Calculated properties

## ScHf3C2S2 (space group P3m1, #156)
MACE-MPA-0 (machine-learned potential) results
remark: without LO-TO splitting
top optical phonon: 468 cm-1

## HfZr2Co3 (space group P-3m1)
DFT (r2SCAN) results
remark: doubtful; without LO-TO splitting
top optical phonon: 206 cm-1

## InAl3N2As2 (space group P3m1, #156)
PET-OMat-S (machine-learned potential) results
remark: without LO-TO splitting
top optical phonon: 657 cm-1

## Sc3Ir2Cu (space group P4/mmm, #123)
DFT (PBEsol) results
remark: without LO-TO splitting
top optical phonon: 321 cm-1

## MnFeCoNi (space group P3m1, #156)
MEAM (force field) results
remark: without LO-TO splitting
top optical phonon: 290 cm-1

## Bi3TeSe3 (space group P2_1/m, #11)
DFT (PBEsol) results
remark: without LO-TO splitting
top optical phonon: 162 cm-1

## CrAlSe3 (space group P2_1/m, #11)
rVV10 results
remark: without LO-TO splitting
top optical phonon: 390 cm-1

## Mg5Rh4In (space group P4/mmm, #123)
PET-OMat-S (machine-learned potential) results
remark: without LO-TO splitting
top optical phonon: 319 cm-1